Simulation summary

With r2SCAN meta-GGA, we obtain for the (101) surface of Fe3Co4Si [I4/mmm] a surface energy of 2.75 J/m2.

Calculations on Y5Co19P12 (10-10) [P-62m] with r2SCAN meta-GGA yield a surface energy of 1.92 J/m2.

With r2SCAN meta-GGA, we obtain for the (11-24) surface of BaGa(BO3)F2 [P63/m] a surface energy of 0.88 J/m2.

Calculations on ZnBeSi2N4 (110) [I-4] with r2SCAN meta-GGA yield a surface energy of 2.43 J/m2.

Calculations on Y3As2Te (10-13) [P-3m1] with r2SCAN meta-GGA yield a surface energy of 0.78 J/m2.

With r2SCAN+rVV10, we obtain for Sc2SnTe4 (100) [C2/m] a surface energy of 0.28 J/m2.

With DFT-LDA, we obtain for Mo5Cr11 (110) [Pm] (nonmagnetic calculation) a surface energy of 3.32 J/m2.

Calculations on LaGaTeO6 (2-1-12) [P312] with r2SCAN meta-GGA yield a surface energy of 1.15 J/m2.

With r2SCAN+rVV10, we obtain for hexagonal InGaO3 (10-10) a surface energy of 1.37 J/m2.

Calculations on the (01-15) facet of nickel(II) titanate (NiTiO3) [R3c] with r2SCAN+U (remark: may be polar) yield a surface energy of 1.73 J/m2.

With r2SCAN+rVV10, we obtain for YTa3O9 (10-2) [P21/m] a surface energy of 1.12 J/m2.

Calculations on HfNbInC (10-11) [P63mc] with r2SCAN meta-GGA yield a surface energy of 2.02 J/m2.

Calculations on DyNi6Si4 (30-31) [P-6m2] (nonmagnetic calculation) with r2SCAN meta-GGA yield a surface energy of 1.87 J/m2.

With r2SCAN+rVV10, we obtain for BiIn3Te2 (110) [I4/mmm] a surface energy of 0.40 J/m2.

Calculations on InAlO3 (121) [Pnma] with r2SCAN meta-GGA yield a surface energy of 1.45 J/m2.

With r2SCAN meta-GGA, we obtain for the (20-1) surface of Sc2Mn3Al [C2] a surface energy of 1.62 J/m2.

Calculations on Na3RuH7 (111) [P42/mnm] with r2SCAN meta-GGA (remark: perhaps lowered by a distortion) yield a surface energy of 0.37 J/m2.

Calculations on DyB2C2 (102) [P4/mbm] with DFT (PBEsol) yield a surface energy of 2.01 J/m2.

With r2SCAN meta-GGA, we obtain for MgCoNi (103) [Imma] a surface energy of 1.85 J/m2.

With r2SCAN meta-GGA, we obtain for MgSiAsP (102) [I212121] a surface energy of 0.82 J/m2.

With r2SCAN meta-GGA, we obtain for Co2NiGe2 (210) [Pmma] a surface energy of 1.82 J/m2.

With r2SCAN meta-GGA, we obtain for In10SnS14 (10-2) [Pm] a surface energy of 0.40 J/m2.

With r2SCAN+U, we obtain for the (001) surface of CsTlMnCl4 [P4/nmm] a surface energy of 0.08 J/m2.

With r2SCAN meta-GGA, we obtain for Y2ZrO5 (21-1) [P21/c] (remark: may be polar) a surface energy of 1.17 J/m2.

Calculations on KLuZnTe3 (041) [Cmcm] with r2SCAN+rVV10 yield a surface energy of 0.40 J/m2.

With r2SCAN meta-GGA, we obtain for the (302) surface of MgFeTi4O10 [Amm2] (remark: may be polar) a surface energy of 0.89 J/m2.

Calculations on Fe12As5 (11-23) [R32] with r2SCAN+rVV10 yield a surface energy of 1.32 J/m2.

Calculations on CaBeSe2 (102) [I-42d] with r2SCAN meta-GGA (remark: perhaps lowered by a distortion) yield a surface energy of 0.39 J/m2.

Calculations on ordered Mg0.5Zn0.5TiO3 (0001) [R3] with r2SCAN meta-GGA yield a surface energy of 1.00 J/m2.

With r2SCAN meta-GGA, we obtain for Hf4ZrC4 (110) [P-1] a surface energy of 2.57 J/m2.

With r2SCAN meta-GGA, we obtain for the (10-4) surface of Y2RuO6 [P21/c] a surface energy of 0.73 J/m2.

With r2SCAN meta-GGA, we obtain for Sr6MgSn(BO3)6 (11-20) [R-3] a surface energy of 0.97 J/m2.